r2SCAN predicts that an O atom (bonded to 3 In and 2 Ga at 1.92 to 2.54 Å) in amorphous InGaZnO4 (defect-free, quenched sample 2) (remark: such values missed their lab check; a learned potential made the glass; the sign means little, as η is near 1) has a ¹⁷O QCC (C_Q) of 2.49 MHz and a quadrupolar asymmetry of 0.97.